* 4H-SiC (space group P63mc), Nb(Si) center, 4H polytype, charge -1, spin 1, on the quasi-cubic site of Si, about C3v symmetry, nucleus: Nb with 5 C at 2.08 to 2.78 Å, part of the defect and with the most spin: HSE06 hybrid DFT (remark: transition-metal guests' couplings missed their lab check; much of the isotropic part may be the PAW potential's error; the PAW potential put a test molecule's isotropic part far off; the orbital term is left out, and may be large) isotropic HFCC of niobium-93 -135 MHz